## SnAl3In2Ba5 (space group P-6m2)
r²SCAN results
density: 4.96 g/cm³
energy above competing phases: -1 meV/atom
cohesive energy: 3.17 eV/atom
states at Fermi level: 0.39 per eV per atom

## Pd4Ni3 (space group C2/m)
r²SCAN results
density: 10.73 g/cm³
energy above competing phases: 50 meV/atom
cohesive energy: 4.30 eV/atom
states at Fermi level: 1.01 per eV per atom

## Cu2HgGeTe2Se2 (space group C2)
r2SCAN+rVV10 results
density: 6.63 g/cm³
energy above competing phases: 21 meV/atom
cohesive energy: 3.12 eV/atom

## CaCu4Al2 (space group I4/mmm)
r²SCAN results
density: 5.55 g/cm³
energy above competing phases: 30 meV/atom
cohesive energy: 3.80 eV/atom
states at Fermi level: 0.30 per eV per atom

## chalcopyrite SnMgAs2 (space group I-42d)
LDA results
density: 4.55 g/cm³
energy above competing phases: 34 meV/atom

## Ca7TiN6 (space group Ibam)
r²SCAN results
density: 2.99 g/cm³
energy above competing phases: 27 meV/atom
cohesive energy: 4.61 eV/atom

## murchisite (Cr5S6) (space group P-31c)
r²SCAN results
density: 4.11 g/cm³
energy above competing phases: -2 meV/atom
cohesive energy: 4.17 eV/atom
states at Fermi level: 0.49 per eV per atom
experiment: density 4.26 g/cm³ (trigonal)

## Ba3SbN (space group Pnma)
r²SCAN results
density: 5.43 g/cm³
energy above competing phases: 59 meV/atom
cohesive energy: 3.72 eV/atom

## β-NbBiO4
r²SCAN results
density: 7.36 g/cm³
energy above competing phases: 7 meV/atom
cohesive energy: 5.62 eV/atom
experiment: NbBiO4 (phase not stated): density 7.297 g/cm³ (from XRD lattice parameters)

## orthorhombic TiCaO3
r2SCAN+U+rVV10 results
density: 4.07 g/cm³
energy above competing phases: -40 meV/atom
experiment: density 3.98 g/cm³ (perovskite)

## Li4Ni3SnP4O16 (space group Pm)
r2SCAN+U results
density: 3.88 g/cm³
energy above competing phases: 57 meV/atom

## Zr3P (space group P42/n)
GGA-PBEsol results
density: 6.65 g/cm³
energy above competing phases: -65 meV/atom
states at Fermi level: 0.80 per eV per atom

## BiRhSe (space group P213)
r2SCAN+rVV10 results
density: 10.32 g/cm³
energy above competing phases: -110 meV/atom
cohesive energy: 4.19 eV/atom
experiment: density 10.47 g/cm³ (pyrite type, 298 K, ordered, X-ray density)

## Ga6Sr4O12Se (space group I-43m)
r²SCAN results
density: 3.98 g/cm³
energy above competing phases: 42 meV/atom
cohesive energy: 5.06 eV/atom

## PdZr2 (space group I4/mcm)
r2SCAN+rVV10 results
density: 8.01 g/cm³
cohesive energy: 5.94 eV/atom
states at Fermi level: 1.029 per eV per atom
experiment: PdZr2 (amorphous): density 7.97 g/cm³ (melt-spun metallic glass, nominal composition)

## Sc2Ni2Si (space group Immm)
GGA-PBEsol results
density: 5.22 g/cm³
energy above competing phases: 22 meV/atom
states at Fermi level: 0.85 per eV per atom

## FeMn2Ge5 (space group P-4n2)
r²SCAN results
density: 7.59 g/cm³
energy above competing phases: 165 meV/atom
cohesive energy: 3.75 eV/atom
states at Fermi level: 0.03 per eV per atom

## MgBaP2O7 (space group P21/c)
r²SCAN results
density: 3.73 g/cm³
energy above competing phases: -5 meV/atom
cohesive energy: 5.67 eV/atom

## PdSr2Ge3 (space group Fmmm)
r²SCAN results
density: 5.64 g/cm³
energy above competing phases: -46 meV/atom
cohesive energy: 3.97 eV/atom
states at Fermi level: 0.36 per eV per atom

## AlRu4Ge3 (space group P4/mmm)
r²SCAN results
density: 9.99 g/cm³
energy above competing phases: 20 meV/atom
cohesive energy: 5.43 eV/atom
states at Fermi level: 0.20 per eV per atom

## Heusler GaZrNi2
r2SCAN+rVV10 results
density: 8.38 g/cm³
energy above competing phases: 62 meV/atom
cohesive energy: 5.26 eV/atom
states at Fermi level: 0.80 per eV per atom

## Sn4Y10C3 (space group I4/mmm)
r²SCAN results
density: 5.58 g/cm³
energy above competing phases: 0 meV/atom
cohesive energy: 5.34 eV/atom
states at Fermi level: 0.37 per eV per atom

## SnZr3O8 (space group P1)
r²SCAN results
density: 6.07 g/cm³
energy above competing phases: 33 meV/atom
cohesive energy: 6.83 eV/atom

## Ti2Nd2O5Se2 (space group I4/mmm)
r2SCAN+rVV10 results
density: 5.74 g/cm³
energy above competing phases: 12 meV/atom